HSE06 hybrid DFT gives vanadium on Zr's site in free-standing monolayer 1T-ZrS2 (remark: a hybrid suits the metal reservoir poorly; a lower bound, as the guest's own compounds aren't counted; not checked against measurements) a neutral defect formation energy (Zr-rich, V from bcc V) of 2.62 eV and a neutral defect formation energy (S-rich, V from bcc V) of -2.67 eV.
r2SCAN+rVV10 gives monolayer puckered SnS (free-standing) containing Cl_S (remark: depends on the cell's size; a carrier spreads over the cell; not checked against measurements) an E_f(q=0), references Cl2 gas and α-S of 0.41 eV.
r2SCAN+rVV10 predicts that interstitial S inside the layer in free-standing monolayer MoS2 (2H) under 2% biaxial tension (remark: the same atoms are lower as another defect; not checked against measurements) has a neutral-defect formation energy with μ_S from α-S of 5.32 eV, a formation energy of the neutral defect under Mo-rich conditions of 6.69 eV and a formation energy of the neutral defect under S-rich conditions of 5.32 eV.
r2SCAN+rVV10 gives free-standing 2H-WSe2 monolayer containing Cr_W beside V_Se (remark: not checked against measurements) a formation energy when neutral (from bcc Cr, bcc W and solid Se) of 3.37 eV.
HSE06 hybrid DFT predicts that Sn at the S site of monolayer PdS2 in the pentagonal phase (free-standing) (remark: depends on the cell's size; a hybrid suits the metal reservoir poorly; not checked against measurements) has a formation energy when neutral (from α-Sn and α-S) of 1.22 eV.
rev-vdW-DF2 gives Ni_Hf in free-standing monolayer 1T-HfS2 (remark: not checked against measurements) a formation energy when neutral (from fcc Ni and hcp Hf) of 5.20 eV.
r2SCAN+rVV10 predicts that O on B's site beside Cl on N's site in free-standing monolayer h-BN (remark: the same atoms are lower as another defect; depends on the cell's size; not checked against measurements) has a formation energy when neutral (from O2 gas, Cl2 gas, α-B and N2 gas) of 7.08 eV.
HSE06 hybrid DFT gives antimony atom replacing selenium in a free-standing 2H-MoSe2 monolayer (remark: a lower bound, as the guest's own compounds aren't counted; not checked against measurements) an E_f(q = 0), Mo-rich, μ_Sb = μ(solid Sb) of 1.02 eV and an E_f(q = 0), Se-rich, μ_Sb = μ(solid Sb) of 2.18 eV.
r2SCAN+rVV10 gives H on S's site in free-standing monolayer 1T-SnS2 (remark: a lower bound, as the guest's own compounds aren't counted; not checked against measurements) a neutral dopant formation energy in Sn-rich conditions with H2(g) as the H reference of 1.54 eV and a neutral dopant formation energy in S-rich conditions with H2(g) as the H reference of 2.23 eV.
HSE06 hybrid DFT gives molybdenum atom replacing tellurium in a free-standing 2H-MoTe2 monolayer (remark: not checked against measurements) a formation energy when neutral (from bcc Mo and solid Te) of 4.08 eV, a formation energy of the neutral defect under Mo-rich conditions of 3.58 eV and a formation energy of the neutral defect under Te-rich conditions of 5.08 eV.
r2SCAN+rVV10 gives N on an inner site of S in free-standing monolayer TiS3 (remark: a lower bound, as the guest's own compounds aren't counted; not checked against measurements) a neutral dopant formation energy in Ti-rich conditions with N2(g) as the N reference of 0.90 eV and a neutral dopant formation energy in S-rich conditions with N2(g) as the N reference of 2.39 eV.
HSE06 hybrid DFT predicts that Ag_Sn in free-standing monolayer SnO (remark: not checked against measurements) has a formation energy when neutral (from fcc Ag and α-Sn) of 2.74 eV.
rev-vdW-DF2 gives substitutional Bi on the P site in freestanding single-layer black phosphorus (remark: not checked against measurements) a formation energy when neutral (from solid Bi and black P) of 0.55 eV and a formation energy when neutral (with P from the monolayer itself and the rest from the elements) of 0.65 eV.
HSE06 hybrid DFT predicts that the S adatom on freestanding monolayer 2H-WS2 under 2% biaxial tensile strain (remark: not checked against measurements) has a neutral-defect formation energy with μ_S from α-S of 1.28 eV, a formation energy of the neutral defect under W-rich conditions of 2.63 eV and a formation energy of the neutral defect under S-rich conditions of 1.28 eV.
HSE06 hybrid DFT predicts that an adatom of H on free-standing monolayer InSe (remark: the same atoms are lower as another defect; not checked against measurements) has a formation energy of the neutral defect relative to gas-phase H2 of 1.71 eV.
r2SCAN+rVV10 gives V_Sn in free-standing monolayer 1T-SnSe2 (remark: the same atoms are lower as another defect; depends on the cell's size; not checked against measurements) a neutral-defect formation energy with μ_Sn from α-Sn of 3.60 eV, a formation energy of the neutral defect under Sn-rich conditions of 3.60 eV and a formation energy of the neutral defect under Se-rich conditions of 2.49 eV.